DFT results

With HSE06, we obtain for a neutral H interstitial ($\mathrm{H_{i}}$) in Ge$_{6}$Si$_{7}$Sn in Cm (42-atom simulation cell) (remark: doubtful) a total magnetic moment per cell of 1 μB.